Computed values

Al2AgNiRu in I4mm, no. 107 was studied in PBEsol, where its density of electronic states g(E) within roughly 0.4 eV on either side of the Fermi level equals 0.423 states/eV per atom. Within vdW-DF, a neutral Ga-on-Te antisite (site 2 of 3) in Ga4Te3Se in P3m1 (32-atom cell) (remark: doubtful: the moment doesn't fit the electron count, so bands are partly filled on this k-mesh) is found to have a net magnetic moment of the simulation cell (spin only) of 0.556 μB and a largest local magnetic moment (spin contribution) of 0.176 μB.